Q: What does hybrid DFT (HSE06) give for the (10-10) surface of MgLaRu in P-62m (18.8 Å film)?
A: The calculated band gap is 0.0 eV.

Task: estimate the DFT-PBEsol result for Mg₂HfZr₃In₂ in Fmmm.
Answer: calculated band gap 0.0 eV